Crystal  Symmetry  System  Functional  Remark  Result
CH3C(CH2)CH3 adsorbed on Ru/Si-terminated CsCl-type RuSi(110)  -  -  detailed balance with unit sticking on rev-vdW-DF2  this method missed its lab check on binding energies  log10(k_des/s⁻¹) at 200 °C 9.0; log10(k_des/s⁻¹) at 300 °C 10.4; log10(k_des/s⁻¹) at 400 °C 11.3
bare Mo(110)  -  reaction Mo(MeCp)(CO)2(NO) → O* + C8H7MoNO2* (Mo(MeCp)(CO)2(NO) = dicarbonyl(methylcyclopentadienyl)(nitrosyl)molybdenum) at a full inhibitor layer of bis(dimethylamino)dimethylsilane (bound by SiMe2(NMe2)2 → SiC6H17N2* + ½ H2; 2.0 per nm²), 1.54 nm² cell  optB88-vdW//r2SCAN+rVV10  not checked against measurements; from a constrained structure, not a true saddle; the inhibitors move aside, over an unknown barrier; the top may be a constrained point on the way into the layer  apparent activation energy relative to the separated reactants -0.43 eV; E_TS(inhibited) − E_TS(uninhibited), each at its best site 5.55 eV
baddeleyite (O2Zr)  -  zirconium vacancy defect, total magnetic moment 0 μB for q = -2 and 1 μB for q = -3, metastable configuration at q = -2  DD-r2SCAN  one charge is never the lowest (negative U); a lower electronic state was found; one vibration describes it poorly; the carrier changes its orbital on the way; from an extrapolated curve; such barriers missed their lab check, and real ones can be far lower  E_b,n (classical, CC diagram, q = -2 before capture) 0.02 eV
Et2O adsorbed on hydroxylated α-Al2O3(0001), with 15.3 bridging OH per nm²  -  molecular adsorption, coverage 0.73 nm⁻²  HSE06-D3//r2SCAN+rVV10  not checked against measurements  adsorption energy, negative when adsorption is favourable -0.74 eV
clean C54-TiSi2(001)  -  reaction HfCp(NMe2)3 → Hf(NMe2)3* + C5H5* (HfCp(NMe2)3 = (cyclopentadienyl)tris(dimethylamido)hafnium), 1.57 nm² supercell  RPBE//r2SCAN+rVV10  r2SCAN+rVV10 missed its lab check on barriers; a higher saddle may lie on the way; the slab has a lower form  apparent activation energy relative to the separated reactants 1.07 eV
AbA BcB AbA polytype of 3-layer WSe2  -  atomic planes listed from the bottom, A/B/C for anions and a/b/c for cations  HSE06-D3(BJ) on r2SCAN+rVV10 geometries  not checked against measurements  dipole potential step (upper vacuum relative to lower vacuum) 0.0 mV; perpendicular 2D polarization P_⊥ (positive from bottom to top) 0.000 pC/m
amorphous In-Ga oxide (In:Ga = 1:2)  -  metal with a share of the trapped electrons at an O vacancy holding one H (charge -1; with two electrons trapped on metals)  r²SCAN  such values missed their lab check, which had only other elements; a learned potential made the glass; some sites may ionize in a larger cell; most sites are probably less stable than at charge +1  ¹¹⁵In C_Q magnitude (mean of 8 In sites) 294 MHz; magnitude of the ¹¹⁵In NQCC C_Q, lowest of 8 In-occupied sites 175 MHz; ¹¹⁵In nuclear quadrupole coupling constant C_Q (absolute value, maximum over 8 indium sites) 489 MHz; site-to-site variation in the absolute ¹¹⁵In quadrupole coupling constant C_Q (1σ, 8 indium sites) 102 MHz
3R-MoS2  -  interstitial arsenic atom  r2SCAN+rVV10 with HSE06 band edges  a lower state may be missing; a charge may not be stable; a further charge may be stable  maximum stable charge state, q_max 3 e
CH3CH2OH adsorbed on Rh(111)  -  -  r2SCAN+rVV10//rev-vdW-DF2  the same calculation in rev-vdW-DF2 missed its lab check on binding energies; the slab's lower magnetic state isn't used  G_ads (harmonic), 10 Pa, 200 °C 0.26 eV; G_ads (harmonic), 10 Pa, 300 °C 0.50 eV; G_ads (harmonic), 10 Pa, 400 °C 0.74 eV
gas-phase reaction MoO2Br2 + Si(O)(OSiH3)2 → MoO2(OSiBr(OSiH3)2)Br  -  second reactant: a molecular model of a silanone, which is an Si=O; surface modeled: silica  ωB97X-D3(BJ)  -  internuclear distance R(Mo-Br) of the ruptured bond in the reaction product 3.61 angstrom; Mayer bond order of the broken Mo-Br bond in the product 0.08; d(Mo–O) of the new bond in the product 1.86 angstrom; Mo-O Mayer BO (bond formed, product) 0.84; d(Si–Br) of the new bond in the product 2.21 angstrom; Si-Br Mayer BO (bond formed, product) 1.10
amorphous In-Ga-Zn oxide (In:Ga:Zn = 2:2:1)  -  Ga atom (bonded to 4 O; 2.39 Å from the defect) at interstitial H (charge -1; as a hydroxyl; nearest metals Zn at 2.3 Å, Ga at 2.4 Å, Ga at 2.4 Å, In at 2.8 Å and In at 2.9 Å)  HSE06 on r2SCAN geometries  such values missed their lab check; a learned potential made the glass; it may ionize in a larger cell; metals trap two of the electrons, and in HSE06 such forms are almost never as stable as charge +1  ⁷¹Ga quadrupolar coupling constant C_Q -17.2 MHz
underdense amorphous InGaZnO4 of density 4.75 g/cm³  -  Ga atom (neighbours O at 1.81, 1.84 and 1.92 Å; H at 1.63 Å; nearest metal Zn at 2.95 Å; 1.63 Å from the defect) at an O vacancy holding one H (charge +1; as H on metal; the missing O was bonded to 2 Ga and 1 Zn; nearest metals Zn at 2.0 Å, Ga at 2.5 Å, Ga at 3.3 Å, In at 3.6 Å and In at 3.7 Å)  HSE06 ΔSCF on r2SCAN geometries  not checked against measurements; a learned potential made the glass; includes a lasting rearrangement of the glass; without the cell's charged background, about 0.2 eV higher per unit of positive charge  Ga 2p core-level binding energy shift relative to the Ga average in the defect-free film 0.49 eV
amorphous Ga-Zn oxide (Ga:Zn = 2:1)  -  O atom (bonded to 3 Ga; 3.28 Å from the defect) at an O vacancy holding one H (charge -1; as H on metal; the missing O was bonded to 3 Ga; nearest metals Ga at 1.9 Å, Ga at 1.9 Å, Ga at 2.3 Å, Zn at 3.2 Å and Ga at 3.3 Å)  r²SCAN  such values missed their lab check; a learned potential made the glass; metals trap two of the electrons, and in HSE06 such forms are almost never as stable as charge +1  ¹⁷O quadrupole coupling constant (C_Q) 4.33 MHz; electric field gradient asymmetry parameter 0.65
Si(100)-(2×1) surface with every surface dimer terminated by one H per atom  -  etch step Cl(g) → Cl (on its neighbour Si), with none of the surface's bonds parted (the first reaction of Cl• near the Si-Si back bond of (*Si)2SiCl2; once the site has reacted with 1 HCl), 1.18 nm² surface cell  r2SCAN+rVV10  its electronic state is in doubt; the etchant has already bound at the start; the saddle may be that of another motion  interatomic Si-Cl distance in the activated complex (bond made by the reaction) 2.68 angstrom; lower bound on the imaginary frequency of the transition state 113 cm^-1
(1,5-cyclooctadiene)(ethylcyclopentadienyl)iridium adsorbed on α-cristobalite SiO2(101) with 4.9 single silanols per nm²  -  molecular adsorption, coverage 0.61 nm⁻²  r2SCAN+rVV10  this method missed its lab check  adsorption energy, negative when adsorption is favourable -1.03 eV
pristine RuAl (110) facet  -  F atom (bonded to 2 Al and Ru of the surface) of reacted WF6 (split into F4W (on Al and Ru) and 2 × F (on Al and Ru)), adsorbate coverage of 1.00 per nm²  r2SCAN on r2SCAN+rVV10 geometries  other products may be lower  initial-state Bader charge of F (no core hole) -0.89 e; Bader charge on F in the core-hole state, including the charge of the hole -0.14 e; Bader electrons gained by the adsorbate upon core-hole creation (overestimates the charge transfer) 0.32
bromine–niobium neutral-atom pair in isolation  -  lowest electronic state found, relative to the separated-atom limit  scalar-relativistic MP2  not checked against measurements  E_int at R = 0.9 Å 275.5 eV; E_int at R = 1 Å 179.6 eV; E_int at R = 1.1 Å 117.4 eV; E_int at R = 1.2 Å 77.66 eV; E_int at R = 1.3 Å 50.45 eV; E_int at R = 1.4 Å 31.71 eV
ReBe2  P63/mmc  -  LAK  not checked against measurements  ballistic conductance per unit area across the (0001) plane 0.880 ×10¹⁵ S/m²; ballistic conductance per unit area across the (10-10) plane 0.711 ×10¹⁵ S/m²; ballistic conductance per unit area across the (11-20) plane 0.711 ×10¹⁵ S/m²; ballistic conductance per unit area across the (10-11) plane 0.772 ×10¹⁵ S/m²; orientation-averaged ballistic conductance per unit area 0.790 ×10¹⁵ S/m²
Cu (111), bare  -  tetrakis(dimethylamido)hafnium adsorbed on a full inhibitor layer of butylphosphonic acid (bound by BuPO3H2 → PC4H10O3* + ½ H2; 5.4 per nm²), 1.48 nm² supercell  transition-state theory on optB88-vdW//r2SCAN+rVV10  not checked against measurements; with estimated vibrations  log10 k_des (k_des in s⁻¹) for desorption of the intact molecule at 150 °C 11.5; log10 k_des (k_des in s⁻¹) for desorption of the intact molecule at 250 °C 13.0
w-AlN  -  interstitial chlorine atom, q = +1  r2SCAN + T-matrix  not checked against measurements; the defect's scattering is probably a little low; a weak resonance can come from the cell's size  ν_res for phonon scattering 4.3 THz
gas-phase reaction Si(NHiPr)(OMe)3 → SiH(OMe)3 + HN=CMe2  -  -  r2SCAN-D4//PBE0-D3(BJ)  not checked against measurements  one-step activation enthalpy at 298 K 282.0 kJ mol⁻¹
β-Si3N4(0001) with 6.0 NH2 and 6.0 NH per nm²  -  Si atom (in ClHSi; bonded to H and Cl, and to N of the surface) of the adsorbed product of the step N-SiH2Cl* + H → N-SiHCl* + H2 (earlier: SiH2Cl2 binds at N-H and loses Cl as HCl), coverage 0.67 per nm²  HSE06 ΔSCF on r2SCAN+rVV10 geometries  not checked against measurements; the product may have lower forms; less sure, as electrons probably drifted into a level that the hole pulls down  Si 2p3/2 core-electron binding energy shift (ΔCEBE) from Si attached to 2 H and 2 Cl in an isolated SiH2Cl2 molecule -3.19 eV
regular O atom near the a-HfO2/a-In2O3 interface  -  0.0 Å into the amorphous HfO2 from interface 1, total charge +1, reaction: O-H → H on another O, sought towards the channel's middle  r²SCAN  one path at one site in one model; may include a change elsewhere in the stack; not checked against measurements  ΔE‡ (forward) 0.20 eV; energy of the transition state relative to the final state 0.76 eV; energy of the final state relative to the initial state -0.56 eV
hydrolytic cleavage of the aluminum–antimony bond of the AlSb model compound Al(OH)2(H2O)-SbH2 by H2O in an aqueous medium  -  model with 3 extra explicit waters, bond hydrolysis in pure water  ωB97M-V/SMD//B3LYP-D4  this method missed its lab check; the metal has fewer neighbors than in many solids, so may react far more easily than its film; the metal may hold too few waters; ωB97M-V's barriers on metals are below measured ones  Gibbs free energy barrier at 25 °C (largest rise from the reactants or any preceding minimum) 19.6 kJ mol⁻¹; log10 k (Eyring, per bond, k in s⁻¹, 25 °C, pure water) 9.4
amorphous Ga2O3  -  Ga atom (neighbours O at 1.87, 1.88 and 1.97 Å; H at 1.57 Å; nearest metal Ga at 3.07 Å; 1.57 Å from the defect) at interstitial H (charge -1; as H on metal; nearest metals Ga at 1.6 Å, Ga at 2.2 Å, Ga at 2.5 Å, Ga at 2.6 Å and Ga at 3.2 Å)  LAK ΔSCF on r2SCAN geometries  not checked against measurements; a learned potential made the glass; usually not the lowest form at this charge; includes a lasting rearrangement of the glass; without the cell's charged background, about 0.2 eV higher per unit of positive charge  Ga 2p core-level binding energy shift relative to the Ga average in the defect-free film 0.11 eV
Ce-doped polar orthorhombic Hf0.5Zr0.5O2 (Pca2₁) with Ce on 6.25% of cation sites  -  (001) film, biaxial strain ε = +2%, one quasi-random cation arrangement in a Hf15Zr15Ce2O64 cell  LDA  not checked against measurements  unit-cell edge length a 5.319 angstrom; cell length b 5.125 angstrom; lattice parameter c 4.975 angstrom
gaseous Nb(OEt)3⁻  -  doublet, anion of: triethoxoniobium  ωB97X-D3(BJ)  the ion is at best metastable  shortest central atom–ligand distance d(Nb–O) 1.924 angstrom; longest Nb–O distance from the central atom to a ligand 1.977 angstrom; smallest O–Nb–O bond angle 106 deg; θ_max(O–Nb–O) 145 deg
gas-phase reaction Si(OCH3)3(CH2CH2CH3) + Si(OH)3(Si(OH)3) → Si(OCH3)2(Si(OH)3)(CH2CH2CH3) + Si(OH)3(OCH3)  -  second reactant: a molecular model of an oxygen vacancy, which is an Si-Si bond; surface modeled: silica  transition-state theory with Eckart tunneling on PBE0-D3(BJ)//ωB97X-D3(BJ)  not checked against measurements  log₁₀[k_∞(100 °C)/(cm³ molec⁻¹ s⁻¹)] -36.3; log₁₀[k_∞(200 °C)/(cm³ molec⁻¹ s⁻¹)] -32.5; log₁₀[k_∞(300 °C)/(cm³ molec⁻¹ s⁻¹)] -30.1; log₁₀[k_∞(400 °C)/(cm³ molec⁻¹ s⁻¹)] -28.3
phosphosilicate glass with one P to eight Si (modelled as Si32P4O74)  -  reaction P-O + NH3 → P-NH2 + H-O of one molecule with one P-O bond, at one 1.56 Å bond picked as typical, with the attacked P bonded to 4 O, and the leaving O to 1 P and 1 Si at an angle of 143° to the bond, in the product  r2SCAN+rVV10  the glass is a bond-switching model  Bader effective charge of the P being attacked 3.71 e; atoms-in-molecules (AIM) net charge of the leaving oxygen -1.48 e; QTAIM charge of the molecule's N atom -1.65 e; net atomic charge of the transferred H from Bader analysis 0.67 e
Cl/MoSi2(110) (atomic adlayer, tetragonal substrate, Mo/Si termination)  -  surface cell area 1.25 nm²  harmonic free energies on optB88-vdW//rev-vdW-DF2  not checked against measurements; rough, and ignores reactions  equilibrium areal density of the adsorbate at 200 °C and a Cl2 pressure of 10 Pa 9.6 per nm²; equilibrium areal density of the adsorbate at 300 °C and a Cl2 pressure of 10 Pa 9.6 per nm²; equilibrium areal density of the adsorbate at 400 °C and a Cl2 pressure of 10 Pa 9.6 per nm²
gas-phase reaction AlMe3(SMe2) → AlMe3 + Me2S  -  -  CCSD(T)//PBE0-D3(BJ)  -  bond dissociation enthalpy, ΔH_298 71.6 kJ mol⁻¹
hexagonal La2O3  P-3m1  C on O's site, on the 1a site with 6 La + 6 O neighbours at a mean 2.94 Å  r2SCAN with HSE06 band edges  such peaks were too low in GaN  photoluminescence peak energy for radiative recombination of a valence-band hole with the defect in charge state 0 1.33 eV